monolayer of AlGaTe₃ adopting the α-In₂Se₃ structure, layer sequence Te–Ga–Te–Al–Te from top to bottom, relaxed from a polar start, fourfold metal below and sixfold above by DFT-PBEsol (remark: not checked against measurements; rough, as the gap is nearly or fully closed; the polar form is unstable; another form is lower than the polar one) => thickness between its outer atomic planes 6.90 Å, height of the middle anion above the metals' mean 0.415 Å, out-of-plane 2D polarization (positive upward) -7.94 pC/m, electrostatic potential step (vacuum above minus below) -0.897 V